Task: estimate the r2SCAN meta-GGA result for post-perovskite NaIrO3 (r2SCAN cell and atomic positions, with b > c > a).
Answer: mean Fermi velocity 3.07 ×10⁵ m/s